bare (100) face of TiN, surface N atom (bonded to 5 Ti, and to Si of the adsorbate; level with the adsorbate-free surface's top heavy atom) beside intact adsorbed SiH4, surface coverage 0.86 nm⁻²
functional: r²SCAN+rVV10
shortest bond length N-Ti: 2.15 Å
longest bond length N-Ti: 2.24 Å
bond length N-Si (to the adsorbate): 1.75 Å